Simulation summary

Calculations on gaseous AlH3(NEtMe2) (name: (ethyldimethylamine)trihydridoaluminium (DMEAA)) with binary-encounter-Bethe (BEB) theory on G0W0 levels//ωB97X-D3(BJ) (remark: this method missed its lab check) yield a total electron-impact ionization cross section at the peak of 18.3 Å².
Calculations on gaseous BF2I (name: difluoroiodoborane) with binary-encounter-Bethe (BEB) theory on G0W0 levels//ωB97X-D3(BJ) (remark: this method missed its lab check) yield a total electron-impact ionization cross section at the peak of 8.48 Å².